According to vdW-DF2, the (10-10) surface of Ca3AuIn3Ge2 [P-62m] (12.7 Å film) has a density of states within about 0.2 eV of the Fermi energy of 0.366 states/eV per atom.
According to DFT-LDA, a GaAuMg2Sr(100) slab [I4mm, tetragonal] (6.6 Å slab) has a density of states within about 0.2 eV of the Fermi energy of 0.601 states/eV per atom.